{"compound": "YIrBi(10-10) slab", "space_group": "No. 189", "system": "film thickness 6.6 Å", "method": "HSE06 hybrid DFT", "remark": "doubtful: it includes the strain energy of another functional's geometry", "surface energy [J/m^2]": 1.1}
{"compound": "Pt5NiGeSi2", "space_group": "No. 119", "method": "PET-OMat-S (machine-learned potential)", "remark": "without LO-TO splitting", "maximum zone-center phonon frequency (no LO-TO splitting) [cm^-1]": 380}
{"compound": "Sc2AgAuSn2S8", "space_group": "Imm2", "method": "HSE06 hybrid DFT", "enthalpy of formation [eV/atom]": -1.0}
{"compound": "Hf2ZrCN2", "space_group": "No. 71", "method": "PET-OMat-S (machine-learned potential)", "modulus of rigidity (Hill average) [GPa]": 154.8, "Young's modulus (Voigt–Reuss–Hill average) [GPa]": 382.5, "Voigt-Reuss-Hill Poisson ratio ν_VRH": 0.236, "longitudinal acoustic velocity (polycrystalline average) [km s⁻¹]": 6.338, "polycrystalline transverse sound velocity [km s⁻¹]": 3.727, "Debye temperature derived from elastic moduli [K]": 535.3}
{"compound": "SrNbNO2", "space_group": "No. 99", "system": "strontium-site lanthanum (La_Sr), site fraction 1/8", "method": "r2SCAN meta-GGA", "substitution energy E_sub [eV]": -0.7}
{"compound": "BaSbO2Cl", "space_group": "Cmcm", "method": "sX-LDA", "calculated bandgap energy [eV]": 3.5}
{"compound": "La2ZnCrO6(11-20) slab", "space_group": "No. 148", "system": "film thickness 11.1 Å", "method": "HLE16", "maximum atom-resolved spin moment [μB]": 3.159}
{"compound": "Hf3NiO", "space_group": "Cmcm", "method": "HSE06 hybrid DFT", "calculated bandgap energy [eV]": 0.0}
{"compound": "Y3Zn11", "space_group": "C2/m", "system": "neutral O interstitial, 28-atom cell, Y-rich", "method": "MACE-MPA-0 (machine-learned potential)", "ΔE_f [eV]": -3.4}
{"compound": "Nb4AlC2P", "space_group": "No. 187", "method": "r2SCAN+D3(BJ)-ATM", "average DOS within approximately ±0.4 eV of the Fermi level [states/eV per atom]": 0.363}
{"compound": "ScAgZn2", "space_group": "No. 216", "method": "MS-B86bl", "average DOS within approximately ±0.2 eV of the Fermi level [states/eV per atom]": 0.401, "mean Fermi velocity ⟨v_F⟩ [10⁵ m/s]": 6.170}
{"compound": "HfPt3Pd4(010) slab", "space_group": "No. 71", "system": "film thickness 4.0 Å", "method": "r2SCAN meta-GGA", "remark": "doubtful", "average DOS within approximately ±0.2 eV of the Fermi level [states/eV per atom]": 0.794}